First-principles data

According to r2SCAN, B on C's site next to vanadium (V, which isn't a vacancy) on Si's site in 4H-SiC in P63mc (4H polytype, charge 0, on the C site with 4 Si at 1.89 Å and the Si site with 4 C at 1.88 to 1.89 Å) (remark: such values missed their lab check) has an initial-state C 1s BE shift vs. the perfect crystal (avg. of 3 atoms, 2.4 Å from defect center) of 0.04 eV, an initial-state Si 2p BE shift vs. the perfect crystal (avg. of 3 atoms, 2.5 Å from defect center) of -0.35 eV, an initial-state Si 2p BE shift vs. the perfect crystal (avg. of 4 atoms, 3.2 Å from defect center) of 0.06 eV, an initial-state ΔBE(C 1s) vs. defect-free crystal (single atom at r = 3.3 Å from defect center) of -0.09 eV, an initial-state Si 2p BE shift vs. the perfect crystal (avg. of 3 atoms, 3.8 Å from defect center) of 0.11 eV and an initial-state ΔBE(C 1s) vs. defect-free crystal (single atom at r = 4.0 Å from defect center) of 0.19 eV.
At the r2SCAN level, S on C's site next to a vacancy of C in C in Fd-3m (charge 0) (remark: such values missed their lab check; one k-point can split like atoms by about 0.3 eV) shows an initial-state C 1s BE shift vs. the perfect crystal (avg. of 6 atoms, 1.9 Å from defect center) of -0.27 eV, an initial-state C 1s BE shift vs. the perfect crystal (avg. of 9 atoms, 2.7 Å from defect center) of -0.13 eV and an initial-state C 1s BE shift vs. the perfect crystal (avg. of 2 atoms, 3.1 Å from defect center) of 0.22 eV.